First-principles data

DD-r²SCAN gives Ag substituting for Si in zinc-blende Si0.5Ge0.5 (an ordered alloy, in its lowest form at each charge) (remark: the spin is unsure; not checked against measurements) a defect relaxation volume in charge state -1 at E_F = E_VBM of 7.0 Å^3, a relaxation volume (charge state -1, electron reservoir at the CBM) of 9.6 Å^3, a min. slope of formation energy vs. (001) biaxial tensile strain across orientational variants of the defect, q = -1, E_F = VBM of -86 meV/%, a largest (most positive) strain derivative of the formation energy among defect orientations, (001) biaxial tension, charge state -1, Fermi level at the valence band maximum of -31 meV/%, a strain derivative of the defect formation energy for uniaxial stress along [110] (tensile strain positive), charge state -1, E_F at the VBM, minimum over defect orientations of -86 meV/% and a formation energy change per unit tensile strain under [110] uniaxial stress, highest value over orientations, q = -1, E_F at the valence band maximum of 3 meV/%.
r2SCAN predicts that a vacancy of O in HfZrO4 [Pc] (an ordered alloy, in its lowest form at each charge) (remark: not checked against measurements) has a defect relaxation volume in charge state +1 at E_F = E_VBM of -1.0 Å^3 and a relaxation volume (charge state +1, electron reservoir at the CBM) of 1.1 Å^3.
r2SCAN predicts that Nb substituting for Mg in rock-salt magnesia (in its lowest form at each charge) (remark: not checked against measurements) has a defect relaxation volume in charge state +1 at E_F = E_VBM of 7.1 Å^3 and a relaxation volume (charge state +1, electron reservoir at the CBM) of 16.9 Å^3.
DD-r²SCAN predicts that a N interstitial defect in 4H-silicon carbide (in its lowest form at each charge) (remark: not checked against measurements) has a defect relaxation volume in charge state -1 at E_F = E_VBM of 10.7 Å^3, a relaxation volume (charge state -1, electron reservoir at the CBM) of 10.2 Å^3, a strain derivative of the defect formation energy, dE_f/dε, for biaxial tension in the (001) plane, q = -1, E_F at the VBM of -373 meV/%, a strain derivative of the defect formation energy for uniaxial stress along [100] (tensile strain positive), charge state -1, E_F at the VBM, minimum over defect orientations of -227 meV/% and a formation energy change per unit tensile strain under [100] uniaxial stress, highest value over orientations, q = -1, E_F at the valence band maximum of 8 meV/%.
r²SCAN (VASP) gives phosphorus at a substitutional germanium site at the extrinsic stacking fault on the (111) plane in germanium [Fd-3m] (charge 0, with its carrier, as in a heavily doped crystal) a V_rel (far from the fault) of 2.0 Å^3.
r2SCAN predicts that a missing Al atom neighboring a H interstitial defect in theta-aluminium oxide [C2/m] (in its lowest form at each charge) (remark: not checked against measurements) has a relaxation volume of the defect with charge 0 of -1.4 Å^3.
r2SCAN gives Pt on Si's site in NiSi [Pnma] a relaxation volume V_rel calculated with a supercell of 192 lattice sites of 4.2 Å^3, a d_min(defect–Si) of 2.47 Å, a Δr(Pt), displacement of the defect atom from the site centre of 0.12 Å and a net atomic charge of the Pt defect atom from Bader analysis of -0.82 e.
r2SCAN gives diffusion of interstitial C in rhodium aluminide [Pm-3m] (at the highest saddle for diffusion in three dimensions, C next to 4 Al and 2 Rh) (remark: rough, from a coarse k-mesh) a V_rel of 12.1 Å^3.